Simulation summary

CuScAs2O7 [C2] by r2SCAN (remark: signs depend on the cell's orientation) => frequency-doubling coefficient d23 28.6 pm/V, frequency-doubling coefficient d14 5.31 pm/V, frequency-doubling coefficient d16 -2.54 pm/V, frequency-doubling coefficient d22 0.21 pm/V
Bi2Ge2Te5 [R3m], free holes by r²SCAN + spin-orbit coupling (remark: The undoped crystal's own electrons and holes change the coefficient by 10 μV/K or more up to 10¹⁹ per cm³ at 300 K, up to 10²⁰ at 600 K and up to 10²⁰ at 900 K, and the second set's often at heavier doping and lower temperature too. Those values, of which some even have their sign reversed, hang on the overlap, and on giving electrons and holes the same relaxation time. r2SCAN can close a real gap. HSE06 gives these bands no gap) => thermopower at room temperature for a doping level of 1e+18 cm⁻³ 46 μV K⁻¹, thermopower at room temperature for a doping level of 1e+19 cm⁻³ 54 μV K⁻¹, thermopower at room temperature for a doping level of 1e+20 cm⁻³ 39 μV K⁻¹, thermopower at room temperature for a doping level of 1e+21 cm⁻³ 8 μV K⁻¹
LiBaB3S6 [Cc] by r2SCAN => mass-specific isochoric heat capacity at 298 K 0.570 kJ/(kg K)
Ni5(SeO3)4Br2 [P-1] by r²SCAN+U => RMS atomic displacement (Ni, a axis, 298 K) 0.076 Å, Ni rms displacement from equilibrium along b, ⟨u_b²⟩^(1/2), at 298 K 0.088 Å, u_rms of Ni along c at 298 K 0.098 Å, RMS atomic displacement (Se, a axis, 298 K) 0.074 Å, Se rms displacement from equilibrium along b, ⟨u_b²⟩^(1/2), at 298 K 0.084 Å, u_rms of Se along c at 298 K 0.086 Å
barium copper antimonide (BaCuSb) [P63/mmc] by r²SCAN+rVV10 => pressure coefficient dω/dp of the highest optical phonon 6.9 cm-1/GPa, γi of the highest-frequency mode 2.10, min. Grüneisen γ (modes ≥ 50 cm-1) 0.3, bulk modulus B 51 GPa
Ca4BiNTe [Cmcm] by r²SCAN+rVV10 => frequency of the highest phonon mode 477 cm-1, first moment of the normalized phonon density of states 179 cm-1, Debye temperature θD from the average phonon frequency 344 K, largest gap in the phonon spectrum 0 cm-1, ZPVE 33.3 meV/atom, mass-specific isochoric heat capacity at 298 K 0.316 kJ/(kg K)
BaSe2O5 [P21/c], negative charge carriers (e⁻) by HSE06 + spin-orbit coupling => thermopower at 600 K for a doping level of 1e+18 cm⁻³ -734 μV K⁻¹, thermopower at 600 K for a doping level of 1e+19 cm⁻³ -536 μV K⁻¹, thermopower at 600 K for a doping level of 1e+20 cm⁻³ -338 μV K⁻¹, thermopower at 600 K for a doping level of 1e+21 cm⁻³ -143 μV K⁻¹
scandium vanadium molybdenum oxide (Sc2VMoO6) [R3] by r²SCAN+U => average on-site force constant of Sc 237 N/m, average on-site force constant of V 296 N/m, average on-site force constant of Mo 362 N/m, average on-site force constant of O 193 N/m
LaMnSbO [P4/nmm] by r2SCAN => u_rms of La along c at 298 K 0.094 Å, 298 K rms displacement ⟨u_⊥c²⟩^(1/2) of lanthanum atoms 0.078 Å, u_rms of Mn along c at 298 K 0.106 Å, 298 K rms displacement ⟨u_⊥c²⟩^(1/2) of manganese atoms 0.097 Å, u_rms of Sb along c at 298 K 0.090 Å, 298 K rms displacement ⟨u_⊥c²⟩^(1/2) of antimony atoms 0.096 Å
BiSc(BO3)2 [R-3], absolute temperature 600 K by r2SCAN => lattice thermal conductivity along the a axis within a single 100 nm grain 2.6 W m⁻¹ K⁻¹, b-axis lattice thermal conductivity of a single 100 nm grain 2.6 W m⁻¹ K⁻¹, κL along c in a single 100 nm grain 1.8 W m⁻¹ K⁻¹
barium cobalt niobium oxide (Ba4CoNbO8) [Cmmm], absolute temperature 600 K by r²SCAN+U => 3rd-order/2nd-order force ratio in percent for thermal displacements with classical statistics 22, Γ_4ph as a percentage of Γ_total for heat-carrying phonons 12, percentage of κ_lat carried by phonon coherences 20
CuInGa4Se8 [P-42m] by r2SCAN => Fröhlich effective mass for holes 1.9 mₑ, electron Fröhlich mass 0.14 mₑ